{"formula": "Ca2LaN2", "sg": "R-3m", "xc": "r²SCAN+D3(BJ)", "density of states within about 0.2 eV of the Fermi energy [states/eV per atom]": 0.161}
{"formula": "NbFeNiSi2", "sg": "I-4m2", "case": "on the lattice of ZrFeNiSi2", "xc": "r²SCAN", "density of states within about 0.2 eV of the Fermi energy [states/eV per atom]": 0.569}
{"formula": "Zr4CuGaC2", "sg": "P-6m2", "case": "keeping the Ti4CuGaC2 lattice", "xc": "r²SCAN", "density of states within about 0.2 eV of the Fermi energy [states/eV per atom]": 0.397}
{"formula": "VPt3", "sg": "Pm-3m", "case": "+2% [111] uniaxial strain, lateral dimensions fixed", "xc": "r²SCAN", "density of states within about 0.2 eV of the Fermi energy [states/eV per atom]": 0.934, "DOS spin polarization near EF [%]": 59.16, "largest single-site spin moment (m_max) [μB]": 1.756, "strain energy per atom [meV per atom]": 7.731, "uniaxial stress (tension positive) [GPa]": 8.052, "experiment": "unstrained VPt3 (phase not stated): ordered moment = 1 μB (for V, 1.7 K, atomically ordered)"}